DFT results

crystal  symmetry  system  functional  wavenumber of the lowest-lying optical phonon at the Brillouin zone centre (negative if imaginary) [cm⁻¹]
SrCd2As2  P-3m1, #164  ε_biax = -2.4% in the (0001) plane  PET-MAD-S 1.6 (machine-learned potential)  64.93
MnNi2Sb  P63/mmc  -  SevenNet-0 (machine-learned potential)  28.50
NaLiBr2  P4/mmm  -  DFT (LDA)  57.18
Ca3CTe  Pm-3m, #221  uniaxially strained by -2.25% along [001], zero transverse strain  DFT-PBEsol  80.56